Task: estimate the transition-state theory on optB88-vdW//r2SCAN+rVV10 result for bis(cyclopentadienyl)dimethylhafnium adsorbed on a full inhibitor layer of bis(dimethylamino)dimethylsilane (bound by SiMe2(NMe2)2 → SiC6H17N2* + ½ H2; 1.9 per nm²) on bare Ru(0001) surface (simulation cell cross-section 1.57 nm²) (remark: not checked against measurements; with estimated vibrations).
Answer: Arrhenius activation energy of molecular desorption at 250 °C 0.70 eV, log10[k_des,mol (s⁻¹)] at 150 °C 9.5, log10[k_des,mol (s⁻¹)] at 250 °C 11.1 and log10[k_des,mol (s⁻¹)] at 350 °C 12.1

Task: estimate the transition-state theory on rev-vdW-DF2//r2SCAN+rVV10 result for (cyclopentadienyl)trimethoxohafnium adsorbed on a full inhibitor layer of (dimethylamino)trimethylsilane (bound by SiMe3(NMe2) + H* → SiC3H9* + C2H7N; 2.5 per nm²) on a-HfO2 (6.7 OH/nm²) (simulation cell cross-section 1.19 nm²) (remark: not checked against measurements; one patch of a glass that a learned potential made; with estimated vibrations).
Answer: Arrhenius activation energy of molecular desorption at 250 °C 0.62 eV, log10[k_des,mol (s⁻¹)] at 150 °C 10.9 and log10[k_des,mol (s⁻¹)] at 250 °C 12.4

Q: What does transition-state theory on optB88-vdW//r2SCAN+rVV10 give for Mo(CO)6 adsorbed on a full inhibitor layer of benzenethiol (bound by PhSH → C6H5S* + ½ H2; 2.0 per nm²), less one molecule per cell, on bare W(110) (1.48 nm² cell) (remark: not checked against measurements; the adsorbed molecule has taken so much charge that it has all but reacted; with estimated vibrations)?
A: The Arrhenius activation energy of molecular desorption at 250 °C is 4.59 eV, the log10[k_des,mol (s⁻¹)] at 150 °C is -35.2, the log10[k_des,mol (s⁻¹)] at 250 °C is -24.7 and the log10[k_des,mol (s⁻¹)] at 350 °C is -17.7.

Task: estimate the transition-state theory on optB88-vdW//r2SCAN+rVV10 result for H2 adsorbed on a full inhibitor layer of trichloro(propyl)silane (bound by Si(nPr)Cl3 → SiC3H7Cl2* + Cl*; 1.7 per nm²) on TiN(100) (clean surface) (simulation cell cross-section 1.78 nm²) (remark: r2SCAN+rVV10 missed its lab check on layers' densities and losses).
Answer: Arrhenius activation energy of molecular desorption at 250 °C 0.18 eV, log10[k_des,mol (s⁻¹)] at 150 °C 12.5 and log10[k_des,mol (s⁻¹)] at 250 °C 12.9

Task: estimate the transition-state theory on r2SCAN+rVV10 result for tetrakis(dimethylamido)hafnium adsorbed on bare β-Mo2N(001) (1.44 nm² cell) (remark: not checked against measurements; r2SCAN+rVV10's magnetism here may be an artefact; the slab has a lower form).
Answer: Arrhenius activation energy of molecular desorption at 250 °C 4.05 eV, lg(A/s⁻¹) for desorption of the undissociated molecule, T = 250 °C 23.6, log10[k_des,mol (s⁻¹)] at 150 °C -24.6, log10[k_des,mol (s⁻¹)] at 250 °C -15.4, log10[k_des,mol (s⁻¹)] at 350 °C -9.1 and log10[k_des,mol (s⁻¹)] at 450 °C -4.6

Q: What does transition-state theory on ωB97M-V//r2SCAN+rVV10 give for H2 adsorbed on a full inhibitor layer of butanoic acid (bound by nPrCOOH + OH* → C4H7O2* + H2O; 3.4 per nm²) on a-SiO2 (4.1 OH/nm²) (simulation cell cross-section 1.45 nm²) (remark: r2SCAN+rVV10 missed its lab check on layers' densities and losses; one patch of a glass that a learned potential made; the slab has a lower form)?
A: The Arrhenius activation energy of molecular desorption at 250 °C is 0.04 eV, the log10[k_des,mol (s⁻¹)] at 150 °C is 12.3, the log10[k_des,mol (s⁻¹)] at 250 °C is 12.4, the log10[k_des,mol (s⁻¹)] at 350 °C is 12.5 and the log10[k_des,mol (s⁻¹)] at 450 °C is 12.5.

Q: What does transition-state theory on rev-vdW-DF2//r2SCAN+rVV10 give for bis(tert-butylimido)bis(dimethylamido)molybdenum adsorbed on native cobalt oxide, modelled as wurtzite CoO(0001) with 5.7 bridging OH/nm² (simulation cell cross-section 1.40 nm²) (remark: not checked against measurements; this method nearly closes the oxide's gap)?
A: The Arrhenius activation energy of molecular desorption at 250 °C is 1.31 eV, the log10[k_des,mol (s⁻¹)] at 150 °C is 7.5, the log10[k_des,mol (s⁻¹)] at 250 °C is 10.5 and the log10[k_des,mol (s⁻¹)] at 350 °C is 12.6.

Task: estimate the transition-state theory on r2SCAN+rVV10 result for (cyclopentadienyl)indium adsorbed on a full inhibitor layer of aniline (bound by aniline → C6H6N* + ½ H2; 2.6 per nm²), less one molecule per cell, on bare Mo(110) surface (simulation cell cross-section 1.54 nm²) (remark: not checked against measurements; with estimated vibrations).
Answer: Arrhenius activation energy of molecular desorption at 250 °C 1.93 eV, lg(A/s⁻¹) for desorption of the undissociated molecule, T = 250 °C 17.5, log10[k_des,mol (s⁻¹)] at 150 °C -5.5, log10[k_des,mol (s⁻¹)] at 250 °C -1.1 and log10[k_des,mol (s⁻¹)] at 350 °C 1.9

Q: What does transition-state theory on HSE06-D3(BJ)//r2SCAN+rVV10 give for H2 adsorbed on amorphous MoO3 with 4.1 OH per nm² (a model of molybdenum's native oxide), carrying the product of O-H* + Mo(NtBu)2(NMe2)2 → O-Mo(NtBu)2(NMe2)* + HNMe2 (simulation cell cross-section 1.46 nm²) (remark: not checked against measurements; one patch of a glass that a learned potential made)?
A: The Arrhenius activation energy of molecular desorption at 250 °C is 0.02 eV, the log10[k_des,mol (s⁻¹)] at 150 °C is 12.7, the log10[k_des,mol (s⁻¹)] at 250 °C is 12.8, the log10[k_des,mol (s⁻¹)] at 350 °C is 12.8 and the log10[k_des,mol (s⁻¹)] at 450 °C is 12.8.

Task: estimate the transition-state theory on ωB97M-V//r2SCAN+rVV10 result for bis(ethylcyclopentadienyl)ruthenium adsorbed on (0001)-oriented β-Si3N4 surface exposing 6.0 Si-H sites/nm² and 6.0 NH sites/nm² (simulation cell cross-section 1.50 nm²) (remark: not checked against measurements).
Answer: Arrhenius activation energy of molecular desorption at 250 °C 0.78 eV, log10[k_des,mol (s⁻¹)] at 150 °C 8.0, log10[k_des,mol (s⁻¹)] at 250 °C 9.9, log10[k_des,mol (s⁻¹)] at 350 °C 11.0 and log10[k_des,mol (s⁻¹)] at 450 °C 11.9

Q: What does transition-state theory on rev-vdW-DF2//r2SCAN+rVV10 give for MoCl5 adsorbed on a full inhibitor layer of aniline (bound by aniline → C6H6N* + H*; 3.6 per nm²) on CoSi2(111) (bare, Si-Co-Si termination) (simulation cell cross-section 1.10 nm²) (remark: not checked against measurements; the adsorbed precursor is ionized, so this holds only at about one per cell; with estimated vibrations)?
A: The Arrhenius activation energy of molecular desorption at 400 °C is 0.83 eV, the log10[k_des,mol (s⁻¹)] at 250 °C is 8.8, the log10[k_des,mol (s⁻¹)] at 400 °C is 10.6 and the log10[k_des,mol (s⁻¹)] at 550 °C is 11.7.

Task: estimate the transition-state theory on HSE06-D3(BJ)//r2SCAN+rVV10 result for bis(ethylcyclopentadienyl)ruthenium adsorbed on amorphous Al2O3 with a surface F density of 7.2 nm⁻² (simulation cell cross-section 1.11 nm²) (remark: not checked against measurements; one patch of a glass that a learned potential made; the slab has a lower form).
Answer: Arrhenius activation energy of molecular desorption at 250 °C 1.26 eV, log10[k_des,mol (s⁻¹)] at 150 °C 2.6, log10[k_des,mol (s⁻¹)] at 250 °C 5.5, log10[k_des,mol (s⁻¹)] at 350 °C 7.4 and log10[k_des,mol (s⁻¹)] at 450 °C 8.8

Q: What does transition-state theory on rev-vdW-DF2//r2SCAN+rVV10 give for tetrakis(dimethylamido)hafnium adsorbed on a full inhibitor layer of (dimethylamino)trimethylsilane (bound by SiMe3(NMe2) + H* → SiC3H9* + C2H7N; 3.4 per nm²), less one molecule per cell, on Si(100)-(2×1):OH,H (one pair per dimer, OH confined to one side of the dimer row) (simulation cell cross-section 1.18 nm²) (remark: not checked against measurements; with estimated vibrations)?
A: The Arrhenius activation energy of molecular desorption at 250 °C is 0.67 eV, the log10[k_des,mol (s⁻¹)] at 150 °C is 11.1 and the log10[k_des,mol (s⁻¹)] at 250 °C is 12.6.

Task: estimate the transition-state theory on r2SCAN+rVV10 result for bis(hexafluoroacetylacetonato)copper adsorbed on a full inhibitor layer of aniline (bound by aniline → C6H6N* + ½ H2; 5.4 per nm²) on bare Cu(111) surface (simulation cell cross-section 1.48 nm²) (remark: not checked against measurements; crowded by its periodic images; with estimated vibrations).
Answer: Arrhenius activation energy of molecular desorption at 250 °C 0.92 eV, lg(A/s⁻¹) for desorption of the undissociated molecule, T = 250 °C 18.8, log10[k_des,mol (s⁻¹)] at 150 °C 7.8, log10[k_des,mol (s⁻¹)] at 250 °C 9.9 and log10[k_des,mol (s⁻¹)] at 350 °C 11.3

Q: What does transition-state theory on r2SCAN+rVV10 give for MoO2Cl2 adsorbed on a full inhibitor layer of butanethiol (bound by BuSH + OH* → C4H9S* + H2O; 3.0 per nm²) on hydroxylated monoclinic ZrO2(-111) with 4.5 bridging OH nm⁻² (simulation cell cross-section 1.33 nm²) (remark: not checked against measurements; with estimated vibrations)?
A: The Arrhenius activation energy of molecular desorption at 400 °C is 2.06 eV, the log10[k_des,mol (s⁻¹)] at 250 °C is -1.2, the log10[k_des,mol (s⁻¹)] at 400 °C is 3.2 and the log10[k_des,mol (s⁻¹)] at 550 °C is 6.0.

Q: What does transition-state theory on r2SCAN+rVV10 give for (benzene)(1,3-cyclohexadiene)ruthenium adsorbed on bare C54-TiSi2(001) (1.57 nm² cell) (remark: not checked against measurements; the adsorbed molecule has a nearly broken bond; the slab has a lower form)?
A: The Arrhenius activation energy of molecular desorption at 250 °C is 3.16 eV, the lg(A/s⁻¹) for desorption of the undissociated molecule, T = 250 °C is 19.1, the log10[k_des,mol (s⁻¹)] at 150 °C is -18.6, the log10[k_des,mol (s⁻¹)] at 250 °C is -11.4, the log10[k_des,mol (s⁻¹)] at 350 °C is -6.5 and the log10[k_des,mol (s⁻¹)] at 450 °C is -3.0.